Task: estimate the PET-OMat-S+D3(BJ) (machine-learned potential) result for AgSnSb (F-43m, #216) (ε_[001] = +1.5%, uniaxial).
Answer: mean atomic volume 25.7 Å^3/atom

Task: estimate the GGA-PBEsol result for HfZr2MoN4 (P3m1, #156).
Answer: mean atomic volume 11.2 Å^3/atom

Q: What does EAM (force field) give for NiAgCu3 (Imm2, #44)?
A: The mean atomic volume is 13.2 Å^3/atom.

Task: estimate the r²SCAN result for Rb2Ag2TiSe4 (C222, #21).
Answer: mean atomic volume 29.3 Å^3/atom

Task: estimate the GFN1-xTB (tight binding) result for InAl4P5 (R3m).
Answer: mean atomic volume 22.5 Å^3/atom

Task: estimate the MS1 result for LaYTl2S4 (P2/m, #10).
Answer: mean atomic volume 28.1 Å^3/atom

Task: estimate the PET-OMAD-S+D3(BJ) (machine-learned potential) result for MoSTe (R3m, #160).
Answer: mean atomic volume 19.0 Å^3/atom

Q: What does r²SCAN give for Ba2GaNbO6 (Fm-3m, #225) (under biaxial strain of -1.5% in the (111) plane)?
A: The mean atomic volume is 12.8 Å^3/atom.